## TiGeO4 in Cmmm
r2SCAN results
bulk modulus B0: 240 GPa

## Bi2InSe4Cl in C2/m
PBEsol results
bulk modulus B0: 42 GPa

## Ba3Sc2ZrO9 in P-3m1
MACE-MPA-0 (machine-learned potential) results
bulk modulus B0: 122 GPa

## AlInB2PAs3 in Cm
PBEsol results
bulk modulus B0: 89 GPa

## Al5P3As2 in R3m
PET-MAD-S 1.6 (machine-learned potential) results
bulk modulus B0: 74 GPa

## ZrCo3Si2 in P6/mmm
PBEsol results
bulk modulus B0: 220 GPa

## Ta3Te4 in P63/m
PET-MAD-S 1.6 (machine-learned potential) results
bulk modulus B0: 63 GPa

## SrMgLaIn in P4mm
PBEsol results
bulk modulus B0: 33 GPa

## Ba2CdCu in R3m
MACE-MPA-0 (machine-learned potential) results
bulk modulus B0: 10 GPa

## V3CoIr2 in C2/m
PBEsol results
bulk modulus B0: 280 GPa

## InAlO3 in R3m
PET-OMAD-S (machine-learned potential) results
bulk modulus B0: 192 GPa

## Li2V2SeS5 in P1
PBEsol results
remark: doubtful: it relaxed to a cell whose proportions differ from the given one's by over 8%
bulk modulus B0: 20 GPa

## LuZnNO in P4/mmm
PBEsol results
bulk modulus B0: 173 GPa

## SrPdP in I41md
MACE-MPA-0 (machine-learned potential) results
bulk modulus B0: 72 GPa

## ZnAlAsSe in R3m
PBEsol results
bulk modulus B0: 68 GPa

## In2Al2AsBi3 in P3m1
PBEsol results
bulk modulus B0: 43 GPa